Computed values

4H-SiC in P63mc, hexagonal, V_C-P_C pair, 4H polytype, charge -1, on the C site with 4 Si at 1.88 to 1.90 Å
functional: DFT-r2SCAN
remark: such values missed their lab check; the frozen core may make Si's shifts 10 to 20% too large
initial-state chemical shift of the silicon 2p binding energy, referenced to the perfect lattice, for the atom with the higher value of 2 distinct kinds lying 4.6 Å from the centre of the defect: -0.60 eV

clean Ge(100)-p(2×2) with buckled dimers, surface Ge atom (bonded to 3 Ge, and to B of the adsorbate; 0.3 Å below the adsorbate-free surface's top heavy atom) beside reacted B2H6 (rearranged), coverage 0.78 per nm²
functional: PBEsol ΔSCF on r2SCAN+rVV10 geometries
remark: its lab check passed, but had no case like this; a 3p hole stands in for the 3d one; other products may be lower
Ge 3d5/2 BE (vs. E_vac of the adsorbate-free surface, one-point calibration to experiment): 33.63 eV
ΔBE(Ge 3d5/2) vs. the substrate peak: -0.19 eV

gaseous NO, name: nitric oxide
functional: binary-encounter-Bethe (BEB) theory on Hartree-Fock orbitals with an ωB97M-V threshold
remark: not checked against measurements
σ_ion (total, electron impact, 70 eV): 2.58 Å²
σ_ion (total, electron impact, 100 eV): 2.72 Å²
σ_ion (total, electron impact, 200 eV): 2.41 Å²
σ_ion (total, electron impact, 500 eV): 1.54 Å²
σ_ion (total, electron impact, 1000 eV): 0.967 Å²

Nb4N3 in I4/mmm, tetragonal, Co_N, the lowest of the inequivalent sites
functional: DFT-r2SCAN
remark: not checked against measurements
defect formation energy of dissolved Co, chemical potentials set by bulk Co and N2: 5.38 eV

Ge4Se3S in P-1, C on Se's site, an ordered alloy, on the 2i site with 3 Ge neighbours at a mean 2.57 Å
functional: r2SCAN+rVV10 with HSE06 band edges
remark: a charge may not be stable
(0/-1) acceptor level above the valence band: 0.25 eV
(0/-1) acceptor level below the conduction band: 1.20 eV
(-1/-2) double acceptor level above the valence band: 0.29 eV
(-1/-2) double acceptor level below the conduction band: 1.16 eV

bare α-MoO3(010), ligand transfer O* + TiF4 → O-TiF3* + F*, which hands F to a top Mo atom (originally bonded to 6 O), 1.29 nm² cell
functional: RPBE//r2SCAN+rVV10
remark: not checked against measurements; the slab may be too thin
pre-reaction adsorption energy, negative for a bound state: 0.46 eV
reaction energy with the separated reactants as the zero of energy: 1.47 eV

amorphous In-Ga-Zn oxide (In:Ga:Zn = 1:2:1), O vacancy holding one H (charge 0; as H on metal; the missing O was bonded to 2 In, 1 Ga and 1 Zn; nearest metals In at 1.7 Å, Zn at 1.9 Å, Ga at 2.5 Å, In at 2.7 Å and Zn at 3.9 Å)
functional: HSE06 on r2SCAN geometries
remark: not checked against measurements; a learned potential made the glass; this form is never the stable one in HSE06
rms width of the whole ESR spectrum from In, Ga and H hyperfine coupling: 333.9 mT
rms EPR linewidth ΔB_rms (whole pattern, In, Ga and H hyperfine structure, top-contributing nucleus left out): 23.2 mT
unpaired-spin participation ratio relative to the cell size (about 170 atoms): 0.048

aminated m-HfO2(001) (3.8 μ-NH2 nm⁻², 3.8 μ-OH nm⁻²), O atom (in C5H7O2; bonded to C, and to Hf of the surface) of reacted acetylacetone (enol) (split into C5H7O2 (on Hf) and H (on N)), coverage 0.95 per nm²
functional: r2SCAN+rVV10
remark: the surface is metastable, as it has a lower form; other products may be lower
O–C bond length: 1.24 angstrom
d(O–Hf_surf): 2.22 angstrom
vertical position with respect to the top non-H surface atom prior to adsorption: 0.6 angstrom

H atom transfer from adsorbed CNH to the Si-terminated C54-TiSi2(111) surface, leaving CN*
functional: harmonic transition-state theory on optB88-vdW//rev-vdW-DF2
remark: the same calculation in rev-vdW-DF2 missed its lab check on barriers; the surface itself rearranges
log10 of the forward rate constant in s⁻¹ at 200 °C: 3.6
log10 of the forward rate constant in s⁻¹ at 300 °C: 5.3
log10 of the forward rate constant in s⁻¹ at 400 °C: 6.5
base-10 logarithm of the per-site reverse rate constant in s⁻¹ at 300 °C and unit coverages: 4.0

clean Ru(0001), O atom (in C5O5W; bonded to C, and to Ru of the surface; O-C 1.21 Å, O-surface Ru 2.28 Å) of reacted W(CO)6 (split into C5O5W (on Ru) and CO (on Ru)), coverage 0.99 per nm²
functional: RPBE ΔSCF on r2SCAN+rVV10 geometries
remark: its lab check passed, but had no case like this; other products may be lower
O 1s core-electron binding energy (CEBE) from EF on a scale anchored to one measured line: 531.29 eV

wurtzite AlN in P63mc, hexagonal, H_i, charge -1, no free-carrier scattering, 1e20 defects/cm³, averaged over directions
functional: r2SCAN + T-matrix and Boltzmann transport
remark: this method missed its lab check on dopants that give free carriers; the defect's scattering is probably a little low
reduction in lattice thermal conductivity at 300 K: 23 %
extra thermal resistivity at T = 300 K: 0.85 m K/kW

β-Si3N4(0001) with mixed OH/NH termination (6.0 and 6.0 groups per nm², respectively), reaction O-H* + SiMe2(NMe2)2 → O-SiMe2(NMe2)* + HNMe2 (SiMe2(NMe2)2 = bis(dimethylamino)dimethylsilane), 1.50 nm² cell, gas at 10 Pa
functional: transition-state theory on r2SCAN+rVV10
remark: this method missed its lab check on sticking probabilities; a lower path may exist; the slab has a lower form
kB T² d ln k/dT for the reaction from the adsorbed state at 250 °C: 0.86 eV
lg(A/s⁻¹) for the forward reaction of the adsorbed reactant, T = 250 °C: 11.5
log10 of the forward rate constant from the adsorbed state (s⁻¹) at 250 °C: 3.2
lg(k_rev/s⁻¹), T = 250 °C: -6.2
decadic logarithm of the reaction probability per incident molecule at 250 °C: -6.3

free-standing rock-salt (Fm-3m) MgO(100) slab with 8 cation layers, 2×2 cell, with 2 NH3 taken up on each face per 35 Å² cell
functional: r2SCAN+rVV10
remark: not checked against measurements
mean cation–anion bond length in cation layer 1 (numbered from the surface, average of the two faces): 2.107 angstrom
mean cation–anion bond length in cation layer 2 (numbered from the surface, average of the two faces): 2.097 angstrom
mean cation–anion bond length in cation layer 3 (numbered from the surface, average of the two faces): 2.093 angstrom
mean cation–anion bond length in cation layer 4 (numbered from the surface, average of the two faces): 2.094 angstrom

YPtP in P-6m2, r2SCAN structure
functional: DFT-r2SCAN
average Fermi velocity: 6.49 ×10⁵ m/s

ScCl in R-3m, rhombohedral
functional: RPBE//rev-vdW-DF2
remark: not checked against measurements; open d shells are described poorly without a U
ΔEf: -1.37 eV atom⁻¹

RhCl(CO)2 + SiH3 → Rh(CO)2 + SiH3Cl (abstraction, gas phase)
functional: CCSD(T)//ωB97X-D3(BJ)
remark: the same calculation in ωB97M-V missed its lab check on transition metals' reaction enthalpies
ΔHr(T = 298 K): -75.7 kJ/mol

O atom loss from gaseous WO2H to form W(O)H
functional: CCSD(T)//ωB97X-D3(BJ)
remark: not checked against measurements; some of this molecule's thresholds have a large triples correction
energy required to break the bond at T = 0 K: 7.38 eV

C in Fd-3m, Ce on C's site, charge +2
functional: DFT-r2SCAN
on-site force constant of Ce along the softest direction: 32.1 eV/Å²
intermediate principal value of the onsite force-constant tensor Φii of the cerium atom: 32.1 eV/Å²
on-site spring constant k_max of cerium in the direction of greatest stiffness: 78.1 eV/Å²

formation of H2O and Si(OH)2(GeH3)(OGeH3) from H2O2 and Si(OH)2(GeH3)2 in aqueous solution, undissociated molecules at 1 mol/L in pure water, no explicit solvent
functional: ωB97M-V/SMD//B3LYP-D4
remark: checked against only a few measurements
reaction free energy at 25 °C: -470.1 kJ/mol
ΔE_rxn (electronic): -485.3 kJ/mol

Al3Sc in Pm-3m, cubic, substrate-free layer, 0.72 nm thick, parallel to the (110) plane, 5 atomic layers, both faces Al-terminated, with 4.2 N atoms/nm² adsorbed in an ordered layer on the top face, 300 K, current along [001]
functional: RPBE on rescaled r2SCAN geometries
remark: not checked against measurements
width-normalized ballistic conductance at ΔEF = -0.2 eV: 5.51 G₀/nm
width-normalized ballistic conductance at ΔEF = -0.1 eV: 5.23 G₀/nm
width-normalized ballistic conductance at ΔEF = +0.1 eV: 3.47 G₀/nm
width-normalized ballistic conductance at ΔEF = +0.2 eV: 3.20 G₀/nm

amorphous InGaZnO4 (cooled at 270 K/ps), O atom (bonded to 2 In and 2 Ga; 3.47 Å from the defect) at interstitial H (charge -1; as a hydroxyl; nearest metals Ga at 2.4 Å, In at 2.6 Å, In at 2.6 Å, Zn at 3.0 Å and Ga at 3.2 Å)
functional: LAK on r2SCAN geometries
remark: such values missed their lab check; a learned potential made the glass; it may ionize in a larger cell; metals trap two of the electrons, and in HSE06 such forms are almost never as stable as charge +1; includes a lasting rearrangement of the glass; the sign means little, as η is near 1
¹⁷O QCC (C_Q): -2.57 MHz

a-TiO2 with an OH site density of 4.1 sites/nm², reaction O-H* + Ru(EtCp)2 → O-Ru(EtCp)* + EtCpH (Ru(EtCp)2 = bis(ethylcyclopentadienyl)ruthenium) at a full inhibitor layer of acetylacetone (enol) (bound by Hacac + OH* → C5H7O2* + H2O; 2.0 per nm²), less one molecule per cell,, 1.46 nm² cell, gas at 10 Pa
functional: transition-state theory on rev-vdW-DF2//r2SCAN+rVV10
remark: not checked against measurements; one patch of a glass that a learned potential made; with estimated vibrations
log10(net TOF / s⁻¹) at 150 °C, without competing reactions: -20.0
log10(net TOF / s⁻¹) at 250 °C, without competing reactions: -16.5
log10(net TOF / s⁻¹) at 350 °C, without competing reactions: -14.1

Gd-doped m-Hf0.5Zr0.5O2 (P21/c), 18.8 cat% Gd, with 4.69% compensating O vacancies, stress-free, one quasi-random Hf13Zr13Gd6O61 cell
functional: DFT-PBEsol
remark: not checked against measurements; the polar phase is strongly distorted; a more distorted form of the stress-free polar phase is lower
relative energy with respect to the ferroelectric Pca2_1 phase: -20.9 meV per formula unit

amorphous InGaZnO_x (In/Ga/Zn molar ratio 3/1/2), Zn atom (bonded to 4 O at 1.96 to 2.04 Å), defect-free, quenched sample 4
functional: DFT-r2SCAN
remark: such values missed their lab check; a learned potential made the glass
⁶⁷Zn quadrupolar coupling constant C_Q: 16.9 MHz
EFG asymmetry parameter η: 0.07

interstitial H in amorphous In-Zn oxide (In:Zn = 5:1), charge -1, with H bonded to In at 1.87 Å, In at 1.94 Å, In at 2.33 Å, and 2.37 Å from the nearest O
functional: DFT-r2SCAN
remark: a learned potential made the glass; this method's wavenumbers just missed their lab check
wavenumber of the stiffest harmonic H mode: 1387 cm⁻¹
QB(H): -0.43 e

alpha-quartz SiO2 in P3221, Mg on Si's site, net spin 1 μB at charge -1 and 0 μB at charge -2
functional: DD-r2SCAN
remark: such barriers missed their lab check, and real ones can be far lower
classical electron trapping barrier from configuration-coordinate potential energy curves, defect charge -1 before capture: 2.35 eV
Marcus barrier for valence-band hole capture by the -2 charge state: 1.65 eV

an adlayer of Me-amd on Ni(111), 1.32 nm² cell, Me-amd: N,N'-dimethylacetamidinate
functional: RPBE//rev-vdW-DF2
remark: not checked against measurements
average formation energy ΔE_form per adsorbed species at 0.8 adsorbates/nm², with gaseous CH4, NH3 and H2 as references: 5.39 eV
average formation energy ΔE_form per adsorbed species at 1.5 adsorbates/nm², with gaseous CH4, NH3 and H2 as references: 5.54 eV
average formation energy ΔE_form per adsorbed species at 2.3 adsorbates/nm², with gaseous CH4, NH3 and H2 as references: 5.64 eV
average formation energy ΔE_form per adsorbed species at 3.0 adsorbates/nm², with gaseous CH4, NH3 and H2 as references: 5.68 eV
average formation energy ΔE_form per adsorbed species at 3.8 adsorbates/nm², with gaseous CH4, NH3 and H2 as references: 6.25 eV

single Ir adatom at an Zn-substituted B-type step of Ir(111), with every second edge atom replaced by Zn
functional: r2SCAN+rVV10
remark: this method missed its lab check on barriers; the adatom is metastable, as it's lower once it enters or rearranges the surface; the added element's arrangement is assumed
diffusion barrier for hops on the terrace above the step: 0.403 eV
energy barrier for hops parallel to the step, at its lower edge: 0.722 eV
barrier for adatom descent by rolling over the step edge, from the upper-edge site: 1.125 eV
excess energy of the hop-down transition state over the terrace-hop transition state: 0.518 eV

6-atom Cu cluster on bare bixbyite In2O3(111), lowest form found, unreacted with the surface
functional: r2SCAN+rVV10
remark: this method missed its lab check
energy released per atom when isolated adatoms aggregate into the cluster (positive if exothermic): 0.22 eV
energy to remove one atom from the cluster as an isolated adatom: 0.51 eV
excess energy per atom relative to the bulk metal: 1.06 eV
mean adsorption energy per atom relative to free atoms (positive = exothermic): 3.08 eV
splitting energy into 3-atom + 3-atom adsorbed clusters: 0.70 eV

initially bare wurtzite ZnO(10-10), after adsorbing 4.5 H per nm², reaction 1/2 H2(g) → H(surface), 1.34 nm² cell
functional: HSE06//r2SCAN+rVV10
remark: not checked against measurements
average reaction energy from zero to this coverage: -0.16 eV
coverage-averaged reaction energy, 1.5 nm⁻² → this coverage: -0.10 eV

gaseous GeFI2, name: fluorodiiodogermyl radical
functional: ωB97M-V without VV10//ωB97X-D3(BJ)
dipole moment: 1.55 D

the aqueous equilibrium [Au(NH3)2(H2O)2]³⁺ ⇌ [Au(NH3)2(OH)(H2O)]²⁺ + H⁺
functional: r2SCAN-D4/SMD//B3LYP-D4 with no outer waters and a literature proton hydration energy
remark: the same calculation in ωB97M-V/SMD missed its lab check; the method's mean absolute error on like measurements is 4.0 log units
acidity constant pK_a at 25 °C: -12.4